Calculated properties

Calculations on a (010) slab of ZrHf3C2N2 (C2/m) (6.5-Å-thick slab) with HSE06 hybrid DFT yield a density of electronic states g(E) within roughly 0.2 eV on either side of the Fermi level of 0.457 states/eV per atom.
Calculations on a (100) slab of Ba-Mg-Ga compound BaMg2Ga6 (Immm) (6.5-Å-thick slab) with AM05 yield a density of electronic states g(E) within roughly 0.2 eV on either side of the Fermi level of 0.524 states/eV per atom.
With AM05, we obtain for the (0001) surface of AgAl (P63/m) (9.4 Å film) a density of electronic states g(E) within roughly 0.2 eV on either side of the Fermi level of 0.282 states/eV per atom.
With HSE06 hybrid DFT, we obtain for a (10-10) slab of Co-Ga-Al compound CoGa2Al6 (P-62m) (17.8-Å-thick slab) a density of electronic states g(E) within roughly 0.2 eV on either side of the Fermi level of 0.245 states/eV per atom.
With r2SCAN meta-GGA, we obtain for a (110) slab of Ca-La-In-Ga compound CaLaInGa (F-43m) (10.7-Å-thick slab) (remark: doubtful) a density of electronic states g(E) within roughly 0.2 eV on either side of the Fermi level of 0.640 states/eV per atom.
Calculations on the (10-10) surface of CoPd (P-3m1) (9.1 Å film) with DFT (PBEsol) yield a density of electronic states g(E) within roughly 0.2 eV on either side of the Fermi level of 1.282 states/eV per atom, a spin polarization near the Fermi level of -50.47 % and a highest spin moment of any atom of 1.960 Bohr magnetons.
Calculations on a (10-10) slab of Sr-Au-Al compound Sr2Au3Al6 (P-62m) (13.7-Å-thick slab) with SG4 (remark: doubtful) yield a density of electronic states g(E) within roughly 0.2 eV on either side of the Fermi level of 0.471 states/eV per atom.
Calculations on a (010) slab of tantalum niobium nitride (TaNbN) (P21/m) (7.7-Å-thick slab) with DFT (PBEsol) yield a density of electronic states g(E) within roughly 0.2 eV on either side of the Fermi level of 0.628 states/eV per atom.
With WC, we obtain for a (100) slab of Sc-Pd-Ag compound ScPd5Ag2 (I4/mmm) (9.9-Å-thick slab) a density of electronic states g(E) within roughly 0.2 eV on either side of the Fermi level of 0.494 states/eV per atom.
Calculations on a (11-20) slab of titanium gallium carbide (Ti2GaC) (R-3m) (6.1-Å-thick slab) with HSE06 hybrid DFT yield a density of electronic states g(E) within roughly 0.2 eV on either side of the Fermi level of 0.556 states/eV per atom.
Calculations on the Ir-Ni-Zn compound IrNi5Zn4 (P4/mmm) with DFT-LDA yield a density of electronic states g(E) within roughly 0.2 eV on either side of the Fermi level of 0.620 states/eV per atom.
With DFT-LDA, we obtain for a (110) slab of Mo-Ni-Al compound MoNi2Al (P4/mmm) (5.7-Å-thick slab) a density of electronic states g(E) within roughly 0.2 eV on either side of the Fermi level of 0.841 states/eV per atom.
With DFT (PBEsol), we obtain for a (100) slab of RbO2F2 (C2/m) (13.3-Å-thick slab) a density of electronic states g(E) within roughly 0.2 eV on either side of the Fermi level of 0.245 states/eV per atom.
Calculations on a (110) slab of Nb-Rh-In compound NbRh5In4 (P4/mmm) (8.6-Å-thick slab) with DFT (PBEsol) yield a density of electronic states g(E) within roughly 0.2 eV on either side of the Fermi level of 0.694 states/eV per atom.
Calculations on a film with its surfaces parallel to the (11-20) planes of strontium platinum arsenide (SrPtAs) (film thickness ~11 Å, plane indexed on the ordered lattice, Ba replacing the outermost Sr atoms) with DFT-LDA yield a density of electronic states g(E) within roughly 0.2 eV on either side of the Fermi level of 0.468 states/eV per atom.
Calculations on a film with its surfaces parallel to the (110) planes of Zr-Fe-Ag compound Zr4FeAg (thickness of about 9 Å, with substitution of the outermost Zr by Ti) with r2SCAN meta-GGA yield a density of electronic states g(E) within roughly 0.2 eV on either side of the Fermi level of 1.022 states/eV per atom.
Calculations on a (101) slab of Ta-Ru-Al compound Ta2Ru3Al (P4/mmm) (8.8-Å-thick slab) with r2SCAN meta-GGA yield a density of electronic states g(E) within roughly 0.2 eV on either side of the Fermi level of 0.588 states/eV per atom.
With r2SCAN+SOC, we obtain for the (010) surface of Ti2TaMo6 (C2/m) (6.6 Å film) a density of electronic states g(E) within roughly 0.2 eV on either side of the Fermi level of 1.083 states/eV per atom.
Calculations on Hf3TiPd2 (P4mm) with r2SCAN+SOC yield a density of electronic states g(E) within roughly 0.2 eV on either side of the Fermi level of 0.609 states/eV per atom.
With DFT (PBEsol), we obtain for a (11-20) slab of Hf4C2AsTe (P-6m2) (5.1-Å-thick slab) a density of electronic states g(E) within roughly 0.2 eV on either side of the Fermi level of 0.629 states/eV per atom.
With DFT (PBEsol), we obtain for a (11-20) slab of titanium vanadium aluminum nitride (Ti3VAl2N2) (P3m1) (5.9-Å-thick slab) a density of electronic states g(E) within roughly 0.2 eV on either side of the Fermi level of 0.726 states/eV per atom.
Calculations on the (001) surface of HfZr5In6 (Immm) (19.8 Å film) with HSE06 hybrid DFT yield a density of electronic states g(E) within roughly 0.2 eV on either side of the Fermi level of 0.551 states/eV per atom.
Calculations on a (010) slab of Co-Pd-Ni compound CoPdNi3 (Cm) (3.8-Å-thick slab) with r2SCAN meta-GGA yield a density of electronic states g(E) within roughly 0.2 eV on either side of the Fermi level of 0.826 states/eV per atom, a spin polarization near the Fermi level of -67.18 % and a highest spin moment of any atom of 2.179 Bohr magnetons.
Calculations on a (100) slab of Sr-Ti-Ir compound SrTiIr (P4/nmm) (4.3-Å-thick slab) with DFT-LDA yield a density of electronic states g(E) within roughly 0.2 eV on either side of the Fermi level of 0.929 states/eV per atom.